Calculated properties

HSE06 hybrid DFT gives Li2TlBiCl6 [R-3] a lattice constant a of 6.668 Å and a lattice constant c of 23.25 Å.
HSE06+D3 predicts that VMgI<sub>4</sub> [P2/m] has a lattice constant a of 6.986 Å, a lattice constant b of 4.126 Å, a lattice constant c of 7.124 Å, a density of 4.714 g/cm³, a mean distance to the nearest neighbour of 2.866 Å and a β of the conventional cell of 89.98 °.
WC gives a (11-20)-oriented Zr<sub>4</sub>GeC<sub>2</sub>S surface [P-6m2] (5.0 Å thick) (remark: doubtful: it includes the strain energy of another functional's geometry) a surface energy of 2.3 J/m2.
HSE06 hybrid DFT gives Al<sub>2</sub>MoNb<sub>3</sub>C<sub>2</sub> [P3m1] a density of states within about 0.2 eV of the Fermi level of 0.308 states/eV per atom.
DFT (PBEsol) predicts that Na substituting for Ca (site 1 of 2) in Ca2CrN3 [P-1] (1 in 12) has a net spin moment of the cell of 1 μB and a largest spin moment on one atom of 0.145 μB.
HSE06 hybrid DFT gives a (11-20)-oriented Ni<sub>3</sub>Co surface [R-3m] (4.9 Å thick) a calculated band gap of 0.0 eV.
r2SCAN meta-GGA gives a gallium-on-zinc substitution (Ga<sub>Zn</sub>) in Zn<sub>4</sub>NbTi [F-43m] (1-in-16 replacement) a density of states within about 0.4 eV of the Fermi level of 0.872 states/eV per atom.
HSE06 hybrid DFT gives a neutral cadmium-on-zinc antisite defect (Cd<sub>Zn</sub>) (site 2 of 2) in ordered Cd<sub>0.25</sub>Hg<sub>0.25</sub>Zn<sub>0.5</sub>S [Pm] (simulation box of 32 atoms) a calculated widest gap near the Fermi level of 1.828 eV and a calculated gap between filled and empty levels of 1.828 eV.